Computed values

With hybrid DFT (HSE06), we obtain for ordered BeGe0.5Si0.5N2 [#7] an electron Fermi-surface complexity factor calculated with the HSE06 hybrid functional of 2.1, a smallest principal electron effective mass (HSE06) of 0.38 m₀, a maximum eigenvalue of the electron effective mass tensor at the HSE06 level of 0.69 m₀, a smallest HSE06-calculated vertical energy difference between the electron band and the next band near the CB edge of 0.35 eV, an assured n-type complexity factor calculated with the HSE06 hybrid functional of 1.6 and an assured electron density-of-states effective mass (HSE06) of 0.70 m₀.

With DFT (r2SCAN), we obtain for a CuAg7La8O16(11-3) slab [#2] a surface energy σ of 0.6 J/m2.

With DFT (r2SCAN), we obtain for AuNa3O [#221] a bulk modulus B_0 of 36 GPa.

With DFT (r2SCAN), we obtain for VSc2Te4 [#12] a D_calc of 5.57 g/cm3, a formation energy with respect to competing phases of -8 meV/atom and a cohesive energy of 4.34 eV per atom.